First-principles data

With r2SCAN+D4, we obtain for Ga7Al3 (110) (C2/m) (7.7 Å thin film) a surface formation energy of 0.72 J/m2.